With r2SCAN+U, we obtain for Ni<sub>2</sub>O<sub>7</sub>V<sub>2</sub> (#14) a stabilization energy of the best altermagnetic state over the best non-altermagnetic state of -0.8 meV per magnetic atom.